DFT results

With r2SCAN+rVV10, against HSE06's band edges, we obtain for interstitial H in MgCdSi2As4 in I-4 a donor CTL below the CB minimum of 0.89 eV, an energy of the defect's acceptor level (E_VBM = 0) of 0.98 eV, a deepest defect level measured from the nearest band edge of 0.89 eV and a defect formation energy of interstitial hydrogen in the +1 charge state for EF at the top of the valence band of 0.81 eV.

With PBEsol, we obtain for Sc2S3 in P-1 an average volume per atom of 20.6 Å^3/atom.

Calculations on Ga2 Hf2 Ru5 in P3̄m1, no. 164 with r2SCAN (remark: the magnetic order is undecided) yield a magnetic moment per atom of 0.00 Bohr magnetons per atom.

Calculations on Sn1 Ti2 in P6₃/mmc, no. 194 with r2SCAN yield a shear modulus G of 67 GPa and an elastic modulus (E) of 170 GPa.

Calculations on Ga3 O14 Si2 Sr3 Ta1 (101̄0) in P321, no. 150 (against: SiC) with r2SCAN yield a semilocal ionization energy of 7.23 eV and an electron affinity Eea calculated with a semilocal XC functional of 2.54 eV.

Calculations on Co1 Si1 Y2 in P6₃/mmc, no. 194 with r2SCAN yield a density of 4.61 g/cm³, an E_compound − E_competing phases of 100 meV atom⁻¹, an energy of cohesion of 4.88 eV per atom and a density of states at the Fermi level of 0.78 per eV per atom.

With r2SCAN+rVV10, we obtain for Mo1 O6 W1 in P2₁, no. 4 a bulk modulus B of 48 GPa.

With r2SCAN, we obtain for Hf3Cd2B4 in P-3m1 a bulk modulus B of 146 GPa.

Calculations on YCoAl in Pnma with r2SCAN yield a ΔEf of -0.38 eV per atom.

Calculations on Al2 Se3 (110) in Cc, no. 9 with r2SCAN (remark: perhaps lowered by a distortion) yield an E_surf of 0.48 J/m2.

Calculations on B1 C1 Nd1 Se1 (100) in Cmce, no. 64 with r2SCAN+rVV10 (remark: 4f levels left out) yield a VBM depth below vacuum of 6.24 eV.

With r2SCAN, we obtain for N1 Sr2 (0001) in R3̄m, no. 166 an E_surf of 0.40 J/m2.

With PET-MAD, on structures that it relaxed and DFT didn't, we obtain for Hf1 Ir4 Sc2 Ti1 (110) in Immm, no. 71 (remark: on the HfTiIr2 side of (110), next to Hf, Ir and Ti) a dissociation barrier of adsorbed CO (MLIP, on MLIP-relaxed structures) of 0.72 eV and a MLIP transition-state energy for CO dissociation on MLIP-relaxed structures of -1.10 eV.

Calculations on MoAl4 in Im-3m with r2SCAN yield a magnetic moment per atom of 0.00 Bohr magnetons per atom.

Calculations on F3 N3 S3 in R3̄, no. 148 with r2SCAN+rVV10 yield an average volume per atom of 14.9 Å^3/atom.

With r2SCAN, we obtain for Al5 Ir2 Ni5 Si3 in Pmm2, no. 25 a ΔEf of -0.65 eV per atom.